Ga3InB2N6 (P3m1)
functional: DFT (PBE)
electron effective mass m*: 0.33 mₑ

AlBiLa2O6 (C2/m)
functional: DFT (r2SCAN)
electron effective mass m*: 1.10 mₑ

ZrMnO3 (R3c)
functional: DFT (PBE)
remark: doubtful
electron effective mass m*: 1.97 mₑ

HfGeSiO6 (P2)
functional: DFT (PBE)
remark: doubtful
electron effective mass m*: 0.69 mₑ

PtHfSe4 (P2/m)
functional: r2SCAN+D3(BJ)
electron effective mass m*: 0.34 mₑ

CdPTe3 (C2/m), ε_biax = +3.6% in the (001) plane, all other strains zero
functional: PBE+D3(BJ)
electron effective mass m*: 0.13 mₑ

Sr2ZrTiO6 (P4/mmm)
functional: WC
electron effective mass m*: 0.59 mₑ

Ag2TiWO6 (R3)
functional: DFT (PBE)
remark: doubtful
electron effective mass m*: 1.33 mₑ

Al2Ga3InN6 (Cm)
functional: DFT (PBEsol)
electron effective mass m*: 0.20 mₑ

HfZrO4 (P21/m), -2% biaxial strain in the (001) plane
functional: DFT (PBEsol)
electron effective mass m*: 0.78 mₑ

GeSc2Te4 (R-3m)
functional: LDA (VWN)
electron effective mass m*: 1.15 mₑ

Sn2HfS6 (P-3m1), -3% biaxial strain in the (0001) plane
functional: DFT (PBEsol)
electron effective mass m*: 0.47 mₑ

LuLa3O6 (Pm), strained +1.8% in shear between [001] and [010]
functional: DFT (PBE)
remark: doubtful
electron effective mass m*: 2.62 mₑ

zircon (ZrSiO4), (100) biaxial strain, ε = -1.5%
functional: DFT (PBE)
electron effective mass m*: 2.96 mₑ

CdI2, freestanding sheet
functional: DFT-LDA
electron effective mass m*: 0.42 mₑ

ordered Ge0.125Si0.875C (R3m)
functional: GFN1-xTB (tight binding)
electron effective mass m*: 0.58 mₑ